crystal & symmetry & case & functional & remark & formation energy [eV] \\
\hline
Sc$_{4}$Ru$_{3}$Pd & P4/mmm & neutral Ru monovacancy (V$_{\mathrm{Ru}}$) (site 3 of 3), 32-atom cell, chemical potentials of the pure elements & GGA-PBEsol & - & 1.45 \\
Mn$_{7}$Fe & Fm$\bar{3}$m & neutral Mn monovacancy (V$_{\mathrm{Mn}}$) (next to 12 Mn), Fe-rich environment, 32 atoms per supercell & BEEF-vdW & doubtful: it includes the strain energy of another functional's geometry & 1.88 \\
Zr$_{2}$TiC$_{3}$ & I4/mmm & neutral Ti monovacancy (V$_{\mathrm{Ti}}$), 30-atom cell, chemical potentials of the pure elements & HSE06 hybrid DFT & doubtful: it includes the strain energy of another functional's geometry & 9.68 \\
NiAg2Cu4 & I4mm & neutral Ni-on-Cu antisite (next to 12 Cu and 1 Ni), 35-atom cell, from the pure elements & r2SCAN+rVV10 & doubtful: it includes the strain energy of another functional's geometry & 0.15 \\
Ga$_{3}$AlP$_{3}$Sb & Pmm2 & neutral P interstitial (P$_{\mathrm{i}}$), 32-atom cell, chemical potentials of the pure elements & mBEEF & doubtful: it includes the strain energy of another functional's geometry & 3.49 \\
ordered AlP$_{0.5}$As$_{0.5}$ & R3m & neutral As-on-P antisite defect (As$_{\mathrm{P}}$) (site 4 of 4), 48-atom cell, chemical potentials of the pure elements & GGA-PBEsol & - & 0.26 \\
TaVN & P3m1 & neutral vanadium monovacancy (v$_{\mathrm{V}}$), 27-atom cell, chemical potentials of the pure elements & r2SCAN meta-GGA & - & 2.65 \\
Ga$_{8}$Te$_{3}$SeS$_{4}$ & P1 & neutral Se-on-Te antisite defect (Se$_{\mathrm{Te}}$) (site 1 of 3), 32-atom cell, chemical potentials of the pure elements & PET-OMat-S+D3(BJ) (machine-learned potential) & - & -0.53 \\
ordered Ta$_{5}$Ge$_{2.5}$Si$_{0.5}$ & F222 & neutral Ta monovacancy (V$_{\mathrm{Ta}}$) (11-fold site), 32-atom cell, chemical potentials of the pure elements & r2SCAN meta-GGA & - & 2.47 \\
MgLa$_{2}$CBi & P4/mmm & neutral C-on-Bi antisite defect (C$_{\mathrm{Bi}}$), 40-atom cell, chemical potentials of the pure elements & HSE06 hybrid DFT & doubtful: it includes the strain energy of another functional's geometry & 5.31 \\
Ba$_{2}$Au$_{6}$Ge$_{3}$ & P31m & neutral Au interstitial (Au$_{\mathrm{i}}$), 33-atom cell, chemical potentials of the pure elements & GGA-PBEsol & - & -0.20 \\
Sr$_{3}$FeN$_{3}$ & P6$_{3}$/m & neutral Fe monovacancy (V$_{\mathrm{Fe}}$), 28-atom cell, chemical potentials of the pure elements & HSE06 hybrid DFT & doubtful: it includes the strain energy of another functional's geometry & 4.18 \\
TiAl7 & C2/m & neutral Ti interstitial, 32-atom cell, Al-rich & SevenNet-l3i5 (machine-learned potential) & - & 1.31 \\
YPtPdIn & P6$_{3}$mc & neutral Pd monovacancy (V$_{\mathrm{Pd}}$), 32-atom cell, chemical potentials of the pure elements & GGA-PBEsol & - & 1.54 \\
SnGe$_{10}$Si & P3m1 & neutral Ge monovacancy (V$_{\mathrm{Ge}}$) (site 3 of 10), 48-atom cell, chemical potentials of the pure elements & r2SCAN meta-GGA & doubtful & 2.45 \\
Ti$_{2}$Pd$_{2}$InSb & Fdd2 & neutral Ti monovacancy (V$_{\mathrm{Ti}}$), 24-atom cell, chemical potentials of the pure elements & r2SCAN+D3(BJ)-ATM & doubtful: it includes the strain energy of another functional's geometry & 3.01 \\
In$_{5}$N$_{2}$P$_{3}$ & Cm & neutral P interstitial (P$_{\mathrm{i}}$), 30-atom cell, chemical potentials of the pure elements & DFT-LDA & doubtful: it includes the strain energy of another functional's geometry & 2.04 \\
Hf$_{2}$RuAl$_{3}$ & R$\bar{3}$m & neutral Al-on-Hf antisite defect (Al$_{\mathrm{Hf}}$), 24-atom cell, chemical potentials of the pure elements & r2SCAN meta-GGA & - & 0.90 \\
Pd$_{4}$Au$_{3}$In$_{2}$ & C2/m & neutral Pd monovacancy (V$_{\mathrm{Pd}}$) (next to 6 Au, 3 In and 3 Pd), 36-atom cell, chemical potentials of the pure elements & PET-MAD-S 1.6 (machine-learned potential) & - & 1.02 \\
SrMgAl$_{3}$ & I$\bar{4}$m2 & neutral Mg-on-Al antisite defect (Mg$_{\mathrm{Al}}$) (4-fold site), 45-atom cell, chemical potentials of the pure elements & HSE06 hybrid DFT & doubtful: it includes the strain energy of another functional's geometry & 0.40 \\
YNb$_{2}$Al$_{4}$ & I4/mmm & neutral Nb-on-Al antisite defect (Nb$_{\mathrm{Al}}$), 28-atom cell, chemical potentials of the pure elements & OFR2 & doubtful: it includes the strain energy of another functional's geometry & 1.45 \\
InGa$_{3}$Al$_{4}$P$_{8}$ & R3m & neutral P monovacancy (V$_{\mathrm{P}}$) (site 8 of 8), 48-atom cell, chemical potentials of the pure elements & r2SCAN meta-GGA & - & 2.45 \\
Ti5Ru2C3 & R-3m & neutral Ti vacancy (site 1 of 3), 40-atom cell, from the pure elements & PET-OMAD-S (machine-learned potential) & - & 7.77 \\
Ni$_{2}$AuCu & I$\bar{4}$m2 & neutral Au monovacancy (V$_{\mathrm{Au}}$), 32-atom cell, chemical potentials of the pure elements & r2SCAN meta-GGA & - & 1.64 \\
TiPt6Ga & P4/mmm & neutral Pt vacancy (next to 4 Ga and 8 Pt), 32-atom cell, from the pure elements & PET-MAD-S 1.6 (machine-learned potential) & - & 1.30 \\
ordered HfS$_{1.5}$Se$_{0.5}$ & - & neutral S monovacancy (V$_{\mathrm{S}}$) (site 3 of 6) in a sheet, 36-atom cell, chemical potentials of the pure elements & GGA-PBEsol & doubtful & 3.39 \\
ordered Ge$_{0.625}$Si$_{0.375}$ & Pm & neutral Si-on-Ge antisite defect (Si$_{\mathrm{Ge}}$) (site 5 of 5), Ge-rich environment, 32 atoms per supercell & TM & doubtful: it includes the strain energy of another functional's geometry & -0.09 \\
Bi3Sb3Se2Te7 & P1 & neutral Bi interstitial, 30-atom cell, from the pure elements & PET-MAD-S 1.6+D3(BJ) (machine-learned potential) & - & 1.29 \\
Zr3TaS8 & R-3m & neutral C interstitial, 24-atom cell, from the pure elements & optB88-vdW & doubtful: it includes the strain energy of another functional's geometry & 2.24 \\
Ba$_{2}$Au$_{3}$Si & Pmm2 & neutral C in an interstitial position (C$_{\mathrm{i}}$), 24-atom cell, chemical potentials of the pure elements & PET-OMAD-S (machine-learned potential) & - & 0.92 \\
Ba$_{2}$PtGa & R3m & neutral Pt monovacancy (V$_{\mathrm{Pt}}$), 28-atom cell, chemical potentials of the pure elements & r2SCAN meta-GGA & - & 2.31 \\
HfGe3O8 & P2/m & neutral Hf vacancy, 48-atom cell, from the pure elements & MACE-MPA-0 (machine-learned potential) & - & 14.60 \\